Calculated properties

| compound | symmetry | system | functional | average distance d_avg from Ge to the 5 nearest atoms [Å] |
|---|---|---|---|---|
| orthorhombic ZrPdPtSiGe | C222, #21 | (1+1) SL | r2SCAN meta-GGA | 2.443 |